First-principles data

## orthorhombic Se1 Sr3 Te2 (space group #71), (001) face, 20.6 Å film
GGA-PBEsol results
electron affinity χ: 3.0 eV

## cubic K2GeF6, (110) face, 5.8 Å film
GAM results
electron affinity χ: 1.9 eV